First-principles data

[DFT (LDA)] In2GaAlO6 in P-6m2 (remark: doubtful: it includes the strain energy of another functional's geometry): formation energy per atom = -2.32 eV atom⁻¹
[PET-MAD-S 1.6 (machine-learned potential)] ScAu4Sn in F-43m: formation energy per atom = -0.25 eV atom⁻¹
[DFT (LDA)] PdPbBr6 in R-3m (remark: doubtful: it includes the strain energy of another functional's geometry): formation energy per atom = -0.73 eV atom⁻¹
[DFT-PBEsol] RbAlCl6 in P1: formation energy per atom = -1.38 eV atom⁻¹